Calculated properties

formula, space group, system, functional, remark, result, measured
orthorhombic TiNiSi, Pnma, [010]–[001] shear strain: +3.6%, DFT (PBEsol), -, DOS near EF (about ±0.4 eV) 0.534 states/eV per atom; strain energy Es 6.362 meV/atom; τ 4.417 GPa, -
orthorhombic TaPt₆Pb, Cmmm, atomic ordering with P4/mmm symmetry, BEEF-vdW, -, DOS near EF (about ±0.4 eV) 0.556 states/eV per atom, -
hexagonal Pd₅AuSn₃, P6₃/mcm, external pressure of 2.5 GPa, SG4, -, DOS near EF (about ±0.4 eV) 0.341 states/eV per atom, -
monoclinic ordered Ru₃Al₂Si₀.₅Ge₀.₅, C2/m, -0.5% [100] uniaxial strain, optB88-vdW, -, DOS near EF (about ±0.4 eV) 0.558 states/eV per atom, -
orthorhombic Hf₂Zr₂Pt₃Au, Fmm2, -, DFT (r2SCAN), -, DOS near EF (about ±0.4 eV) 0.805 states/eV per atom, -
hexagonal ZrScZn₄, P6₃mc, -, DFT (LDA), -, DOS near EF (about ±0.4 eV) 0.978 states/eV per atom, -
Al6N3P2As, Pmm2, -, DFT (PBEsol), -, DOS near EF (about ±0.4 eV) 0.151 states/eV per atom, -
monoclinic Mo₃PtS₇Te, Pm, +2.4% [100] uniaxial strain, DFT (LDA), "doubtful: the average over energy may be far from the value at the Fermi level itself, and can even change the other way", DOS near EF (about ±0.4 eV) 0.171 states/eV per atom, -
CoFe3N4, Pmm2, -, vdW-DF2, -, DOS near EF (about ±0.4 eV) 0.602 states/eV per atom, -
orthorhombic Rh₂CuNiAl₂, Fmm2, -, hybrid DFT (HSE06), -, DOS near EF (about ±0.4 eV) 0.355 states/eV per atom, -
ThCr2Si2-type NpCo₂Si₂, -, -, DFT (LDA), -, DOS near EF (about ±0.4 eV) 1.680 states/eV per atom; largest single-site spin moment (m_max) 3.009 μB, -
Ti3MoCo2Si2Ge, Pm, -, hybrid DFT (HSE06), -, DOS near EF (about ±0.4 eV) 0.353 states/eV per atom, -
tetragonal MnIrPt₆, I4/mmm, -, hybrid DFT (HSE06), -, DOS near EF (about ±0.4 eV) 0.768 states/eV per atom; largest single-site spin moment (m_max) 4.424 μB, -
trigonal NbMoTe₄, P-3m1, (0001)-plane biaxial strain: +2%, rev-vdW-DF2, -, DOS near EF (about ±0.4 eV) 0.464 states/eV per atom; mean in-plane stress (negative in compression) 2.537 GPa, -
trigonal NbWZr₂S₈, P3m1, -, DFT (PBEsol), -, DOS near EF (about ±0.4 eV) 0.361 states/eV per atom, -
AlB2-type MnB₂, P6/mmm, [1-100]–[0001] shear strain: +2.25%, AM05, -, DOS near EF (about ±0.4 eV) 0.276 states/eV per atom; largest single-site spin moment (m_max) 2.355 μB, "unstrained MnB2 (P6/mmm): ordered moment 2.6 μB (for Mn, 77 K)"
orthorhombic Hf₄CO, Pmm2, -, DFT (PBEsol), -, DOS near EF (about ±0.4 eV) 0.446 states/eV per atom; E − E(I41md ordering) 9.779 meV/atom, -
hexagonal TiCrB₄, P6/mmm, cell parameters taken from MnCrB₄, r2SCAN+SOC, -, DOS near EF (about ±0.4 eV) 0.407 states/eV per atom, -
trigonal LiPdAu₃C₆N₆, P312, -, vdW-DF2, "doubtful: the average over energy may be far from the value at the Fermi level itself, and can even change the other way", DOS near EF (about ±0.4 eV) 0.340 states/eV per atom, -
tetragonal NiMn, P4/mmm, -, WC, -, DOS near EF (about ±0.4 eV) 1.072 states/eV per atom; largest single-site spin moment (m_max) 2.650 μB, -
tetragonal RuTiTaO₆, P4₂nm, -, DFT (PBEsol), -, DOS near EF (about ±0.4 eV) 0.331 states/eV per atom; DOS spin polarization near EF -47.92 %; largest single-site spin moment (m_max) 0.736 μB, -
monoclinic Cu₃Si₂GeP₆, C2, -, DFT (r2SCAN), -, DOS near EF (about ±0.4 eV) 0.317 states/eV per atom, -
hexagonal CaGaIn, P6₃/mmc, -, WC, -, DOS near EF (about ±0.4 eV) 0.401 states/eV per atom, -
orthorhombic TiCoSi, Pnma, external pressure of 4 GPa, DFT (r2SCAN), -, DOS near EF (about ±0.4 eV) 0.701 states/eV per atom, -
LuSc5Se4S4, P-1, -, DFT (r2SCAN), -, DOS near EF (about ±0.4 eV) 0.308 states/eV per atom, -
MgCo6As4, P-6m2, -, DFT (r2SCAN), -, DOS near EF (about ±0.4 eV) 0.625 states/eV per atom, -
tetragonal HfMn₂AsP, P4/mmm, -, DFT (PBEsol), -, DOS near EF (about ±0.4 eV) 0.844 states/eV per atom, -
rhombohedral PdPt₃Se₈, R-3, -, optB88-vdW, -, DOS near EF (about ±0.4 eV) 0.623 states/eV per atom, -
Ta2Ni5Pd5, Pmmm, -2% uniaxial strain along [010], DFT (r2SCAN), -, "DOS near EF (about ±0.4 eV) 0.740 states/eV per atom; strain energy Es 2.913 meV/atom; uniaxial stress (+ tensile, − compressive) -3.406 GPa", -
monoclinic Fe₂Co₂Cu₅Au₃, Cm, -, DFT (r2SCAN), -, DOS near EF (about ±0.4 eV) 0.524 states/eV per atom; DOS spin polarization near EF -49.10 %; largest single-site spin moment (m_max) 3.154 μB, -
trigonal Ni₂Au₃CuSn₆, P-31c, external pressure of 8 GPa, DFT (PBEsol), -, DOS near EF (about ±0.4 eV) 0.358 states/eV per atom, -
orthorhombic AgInS₂, Pmn2₁, -, DFT (PBEsol), -, DOS near EF (about ±0.4 eV) 0.081 states/eV per atom, -